Task: estimate the PBE result for an aluminum substitutional on zinc ($\mathrm{Al_{Zn}}$) in ordered Mg$_{0.5}$Zn$_{0.5}$F$_2$ (space group P$\bar{4}$2$_1$m) (1 in 4).
Answer: lattice constant a 4.766 Å, lattice constant c 6.273 Å, average distance from the dopant site to its 6 nearest neighbors 1.864 Å and ΔV/V (per-atom volumes) 0.989 %

Q: What does PBEsol give for a neutral carbon vacancy ($\mathrm{V_{C}}$) in calcium acetylide (space group I4/mmm) (48-atom cell, Ca-rich)?
A: The formation enthalpy is 3.01 eV.

Task: estimate the MACE-MPA-0 (machine-learned potential) result for neutral interstitial lithium ($\mathrm{Li_{i}}$) in SnGe$_3$Si$_8$ (space group P3m1) (36-atom cell, from the pure elements).
Answer: formation enthalpy 0.03 eV

Q: What does r2SCAN give for Ag substituting for Ir in IrCuAl4 (space group R-3m) (1 in 4)?
A: The energy of substitution is 2.29 eV.

Task: estimate the PBE result for V2MnFe (space group P4/mmm).
Answer: mean density of states in a window of roughly ±0.4 eV centred on E$_F$ 0.899 states/eV per atom, spin polarization P close to the Fermi level 32.48 % and highest spin magnetic moment among all atomic sites 0.897 μB

Q: What does r2SCAN give for a (11$\bar{2}$0)-oriented TiSiC$_2$ surface (space group P3m1) (8.1 Å film)?
A: The ionization potential (IP) is 4.44 eV.

Task: estimate the LDA result for F substituting for O (4-fold site) in Sr2ZrTiO6 (space group I4/m) (16.7% F) (remark: doubtful).
Answer: total magnetization of the cell 0.017 μB and highest spin magnetic moment among all atomic sites 0.011 μB

Task: estimate the PBE result for a (010)-oriented InGaS$_3$ surface (space group Cm) (5.8 Å film).
Answer: electron affinity 4.34 eV